Calculated properties

hybrid DFT (HSE06) run on TaZn2N3 (P31m) finished: theoretical least direct gap = 2.89 eV, density = 7.61 g/cm³
DFT (r2SCAN) run on Zr4YSr23O32 (Cmmm) finished: bulk modulus = 89 GPa
DFT (r2SCAN) run on Ti4TaAl3 (I4/mcm), (210) surface finished: work function = 4.19 eV
DFT (r2SCAN) run on SnMg2N (P63/mmc) finished: volume = 16.8 Å³/atom